Formula, Symmetry, System, Method, Remark, Result
"MgZnO₂:Ge (space group Pmc2₁) with Ge substituting 6.25% of Zn, [Ge_Zn] = 1.3×10²¹ cm⁻³", -, "ordered alloy, periodic neutral dopants, undoped r2SCAN lattice parameters, site sym. m, w/o SOC", TASK on r²SCAN geometries, "not checked against measurements; another form is close in energy, and other methods may prefer it", "calculated mean energy of the Ge s level in the gap above the valence band edge 1.67 eV; calculated germanium s gap-level bottom, from the VBM 1.64 eV; calculated E_top − E_VBM of the Ge s in-gap band 1.71 eV; fractional occupation of the Ge s level in the band gap 100 %; share on Ge of the Ge s level in the gap 26 %"
amorphous 1:3:6 indium-gallium-zinc oxide, -, "Zn atom (bonded to 4 O; 3.49 Å from the defect) at interstitial H (charge -1; as H on metal; nearest metals Zn at 1.6 Å, Zn at 1.8 Å, Ga at 2.5 Å, Zn at 3.1 Å and In at 3.2 Å)", LAK on r²SCAN geometries, such values missed their lab check; a learned potential made the glass; usually not the lowest form at this charge, zinc-67 quadrupolar coupling C_Q -14.3 MHz
corundum (Al₂O₃), -, "Zr(Al)-F(O) complex, charge +1, spin 1/2, about C1 symmetry, nucleus: Al with 5 O at 1.76 to 2.00 Å, 2.9 Å from the atom with the most spin", DFT-HSE06, the isotropic part lacks core polarization, ²⁷Al isotropic hyperfine coupling constant 11.9 MHz; axial part b of the aluminum-27 hyperfine interaction (A∥ = A_iso + 2b) 3.88 MHz
hexagonal GaN, -, "point defect Re(Ga), charge +3, spin 1/2, about Cs symmetry, nucleus: Ga with 4 N at 1.92 to 2.08 Å, 3.28 Å from the atom with the most spin, mean of 2 alike", DFT-HSE06, the isotropic part lacks core polarization, smallest-magnitude principal value of the ⁶⁹Ga hyperfine tensor 32.3 MHz; ⁶⁹Ga principal hyperfine coupling constant (second largest in magnitude) 32.9 MHz; principal value of A(⁶⁹Ga) with the greatest magnitude 50.1 MHz
cubic InP, F4̄3m, "P(In)-Mg(In) complex, charge 0, spin 1/2, about C1 symmetry, nucleus: P with 3 In at 2.56 to 2.57 Å and 1 P at 2.64 Å, with the most spin", PBEsol on HSE06 geometries, -, net spin within the atom's Voronoi cell 0.289 electrons
amorphous Ga-Zn oxide (Ga:Zn = 1:2), -, "Ga atom (neighbours O at 1.80, 1.84 and 1.85 Å; H at 1.68 Å; nearest metal Zn at 2.93 Å; 1.68 Å from the defect) at an O vacancy holding one H (charge +1; as H on metal; the missing O was bonded to 1 Ga and 2 Zn; nearest metals Ga at 1.8 Å, Zn at 1.9 Å, Zn at 2.6 Å, Zn at 3.4 Å and Ga at 3.4 Å)", HSE06 ΔSCF on r²SCAN geometries, "not checked against measurements; a learned potential made the glass; without the cell's charged background, about 0.2 eV higher per unit of positive charge", gallium 2p core-level binding energy minus its mean value in the film without defects 0.11 eV
"free-OH-terminated a-SiO₂, reconstructed, then dosed with HCl at 2.8 nm⁻²", -, "recoil ejection of HCl from the surface, one trajectory at 0 K in a 1.45 nm² cell, HCl (no covalent bonds to the surface, Cl 1.35 Å under the highest atom) recoiling as a whole along the outward normal with 0.7143 eV", r²SCAN molecular dynamics, a learned potential made the glass, HCl height at 26.8 fs relative to its initial position 0.51 angstrom; HCl height at 53.8 fs relative to its initial position 1.01 angstrom; HCl height at 83.8 fs relative to its initial position 1.52 angstrom; HCl height at 115.3 fs relative to its initial position 2.02 angstrom; HCl height at 149.8 fs relative to its initial position 2.51 angstrom; HCl height at 187.3 fs relative to its initial position 3 angstrom
TiAl₃, I4/mmm, "vacancy-mediated migration of bismuth, replacing aluminum, with an aluminum-site vacancy as its partner", DFT-r2SCAN, not checked against measurements; an upper bound; activation energies built on it missed their lab check, "in-plane migration barrier, (001) plane 1.13 eV; upper bound on the barrier to 3D long-range migration, Em 1.85 eV; energy of the highest solute–vacancy exchange transition state above the lowest-energy solute–vacancy pair 0.65 eV"
"amorphous HfO2 with 6.7 OH per nm², then modified (added HCl: 3.3 per nm²)", -, "recoil ejection of HfCl(OH2) from the surface, kick along the outward normal to the group fragment of 1 Hf, 1 Cl, 1 O and 2 H as a whole, which has 5 Hf-O bonds to the surface and whose Hf lies 2.37 Å below the highest atom, 1.19 nm² cell at 0 K", PBEsol on r²SCAN geometries, not checked against measurements; a learned potential made the glass, "frozen-atom removal energy (to take neutral fragment of 1 Hf, 1 Cl, 1 O and 2 H far away with every atom frozen) 19.82 eV"
hexagonal La2O3, P-3m1, "Mn on La's site, charge -1, spin 5/2, about C3v symmetry, nucleus: Mn with 4 O at 2.08 to 2.15 Å, part of the defect and with the most spin", DD-PBE0 on HSE06 geometries, -, net spin within the atom's Voronoi cell 4.651 electrons
the reaction Mo((CH3)3CN)2* → Mo((CH3)3CN)* + (CH3)3CN* on Si-terminated Mo5Si3(110), -, -, harmonic transition-state theory on rev-vdW-DF2, "this method missed its lab check on barriers; no saddle, as the path falls straight to the products", log10(kf/s⁻¹) at 200 °C 12.1; log10(kf/s⁻¹) at 300 °C 12.1; log10(kf/s⁻¹) at 400 °C 12.1; base-10 logarithm of the per-site reverse rate constant in s⁻¹ at 300 °C and unit coverages 10.2
reaction Ni(CH2CHCH2)(Cp)* → Ni(CH2CHCH)(Cp)* + H* on Ni/Si-terminated NiSi(111) precovered with 2.6 N(CH3)2 per nm², -, 1.16 nm² surface supercell, RPBE//rev-vdW-DF2, "the layer rearranges into a higher form than its reference, and a lower one may exist; the barrier may be too low, as DFT didn't follow the whole path; it binds differently on the clean surface", "ΔΔE_TS (covered − clean, each vs. gas phase) 1.26 eV"